Calculated properties

| crystal | space group | system | method | remark | result |
|---|---|---|---|---|---|
| monoclinic arsenic telluride | - | substitutional Ge impurity at the Te site (GeTe), Wyckoff letter i, multiplicity 4, bonded to 3 As, mean bond length 2.80 Å | r2SCAN+rVV10 | this charge state isn't settled | r_min(Ge–As), charge state q = +2 2.51 Å; Ge displacement from the ideal lattice site, charge state +2 1.36 Å; r_min(Ge–As), charge state q = -2 2.54 Å; Ge displacement from the ideal lattice site, charge state -2 0.25 Å |
| zinc-blende AlAs | F-43m | Ge on Al's site | DD-RSH-CAM | - | r_min(Ge–As), charge state q = +1 2.46 Å; Ge displacement from the ideal lattice site, charge state +1 0.02 Å; r_min(Ge–As), charge state q = 0 2.51 Å; Ge displacement from the ideal lattice site, charge state 0 0.07 Å; r_min(Ge–As), charge state q = -1 2.49 Å; Ge displacement from the ideal lattice site, charge state -1 1.41 Å |